Formula, Case, Method, Remark, Result
Si(111):Cl with one Cl per top Si, "etch step (*Si)2SiCl2 + HCl(g) → (*Si)SiCl3 + *SiH (HCl breaking the Si-Si back bond; once the site has reacted with 1 HCl), 1.15 nm² surface cell", transition-state theory on r²SCAN+rVV10, this method missed its lab check on barriers; includes the strain of a crowded layer, log10 of the rate per empty site in s⁻¹ for gas-phase reactant at 1 Torr crossing the barrier at 25 °C -39.8; log10 of the rate per empty site in s⁻¹ for gas-phase reactant at 1 Torr crossing the barrier at 250 °C -21.4; log10 of the rate per empty site in s⁻¹ for gas-phase reactant at 1 Torr crossing the barrier at 600 °C -11.5; log10 of the rate constant (s⁻¹) from the adsorbed state at 25 °C -33.5; log10 of the rate constant (s⁻¹) from the adsorbed state at 250 °C -14.3
bare ruthenium(0001), "reaction Ru(EtCp)(dmpd) → C14H19Ru* + H* (by C-H scission; Ru(EtCp)(dmpd) = (2,4-dimethylpentadienyl)(ethylcyclopentadienyl)ruthenium) at a full inhibitor layer of (dimethylamino)trimethylsilane (bound by SiMe3(NMe2) → SiC5H14N* + ½ H2; 1.9 per nm²), 1.57 nm² supercell", optB88-vdW//r²SCAN+rVV10, "not checked against measurements; the inhibitors move aside, over an unknown barrier", "TS energy relative to separated reactants 0.39 eV; E_a from the adsorbed state 1.23 eV; TS energy on the inhibited surface relative to that on the uninhibited surface, each at its best site 1.43 eV; energy change of reaction from isolated reactants to adsorbed products -0.89 eV"
"amorphous SiO2 of ordinary density, built by bond switching", "reaction Si-O + NH3 → Si-NH2 + H-O of one molecule with one Si-O bond, at one 1.63 Å bond picked for a low transition state, with the attacked Si bonded to 4 O, and the leaving O to 2 Si at an angle of 131° to the bond", r²SCAN on r²SCAN+rVV10 geometries, the same calculation in r2SCAN+rVV10 missed its lab check on reaction energies; the glass is a bond-switching model, "energy of reaction from the separated gas molecule and glass, negative when energetically favored 0.11 eV"
InGaZnO4 in the amorphous phase, "O atom (bonded to 2 Ga and 1 Zn; 3.85 Å from the defect) at interstitial H (charge +1; as a hydroxyl; nearest metals Ga at 2.5 Å, Ga at 2.6 Å, In at 2.6 Å, Ga at 2.9 Å and Zn at 3.1 Å)", DFT (r2SCAN), such values missed their lab check; a learned potential made the glass, ¹⁷O quadrupolar coupling constant C_Q 5.46 MHz; η_Q 0.25
wurtzite aluminum nitride, "complex formed by an aluminum-site vacancy and an oxygen dopant on a nitrogen site, charge +1, spin 3/2, about Cs symmetry, nucleus: Al with 4 N at 1.87 to 1.88 Å, 1.88 Å from the atom with the most spin, mean of 2 alike, the lower in isotropic coupling's size of 2 such", hybrid DFT (HSE06), a state with opposed spins is lower; the ground state is unsure; the isotropic part lacks core polarization, isotropic ²⁷Al HFCC -9.39 MHz; axial hyperfine coupling constant b of ²⁷Al with A∥ = a + 2b 0.38 MHz
clean (110) surface of Mo, "reaction Me* + H* → CH4 (ligand's removal by adsorbed hydrogen; following CH4 → Me* + H*), 1.12 nm² surface cell", RPBE//r²SCAN+rVV10, not checked against measurements; a higher saddle may lie on the way, energy barrier 1.35 eV; activation energy of the reverse reaction starting from the adsorbed products 0.88 eV
amorphous hydrogenated silicon with 10 at.% hydrogen content (simulated as H12Si108), "one Ne atom, at the bottleneck of one cell, 8-membered Si ring, centered 1.15 Å from the nearest atom of the unperturbed glass, shortest contact Ne–H 2.02 Å", r²SCAN+rVV10, "a learned potential made the glass; the top is approximate, as no saddle converged", hopping distance for the barrier crossing 6.7 angstrom; net displacement of the most displaced host atom in the barrier-crossing event 0.8 angstrom; energy barrier for that single jump from its higher-energy side at coarser settings 0.10 eV; ΔE‡ for that one hop from the deeper to the shallower site (coarser settings) 2.30 eV
amorphous 1:3:2 indium-gallium-zinc oxide, "O atom (bonded to 2 Ga and 1 Zn; 3.45 Å from the defect) at an O vacancy (charge +2; the missing O was bonded to 1 Ga and 2 Zn; nearest metals Zn at 2.4 Å, Zn at 2.6 Å, Ga at 2.8 Å, Ga at 3.4 Å and Ga at 3.4 Å)", DFT (r2SCAN), "not checked against measurements; a learned potential made the glass; without the cell's charged background, about 0.2 eV higher per unit of positive charge; with the core hole its sign may differ", O 1s XPS binding energy shift (initial-state approximation) referenced to the mean of all O sites in the defect-free film 0.33 eV; defect-induced initial-state shift in the O 1s binding energy of the same atom 0.32 eV
"rearranged fluorinated monoclinic HfO2(-111) with surface F, after 2-for-1 replacement of oxygen by fluorine (2.3 O replaced per nm²)", "reaction O(surface) + F2(g) → 2 F(surface) + 1/2 O2(g), 1.31 nm² surface cell", rev-vdW-DF2//r²SCAN+rVV10, "not checked against measurements; a rebuilt layer, which a real surface needn't reach", "integral reaction energy at this coverage, averaged from zero coverage -4.22 eV"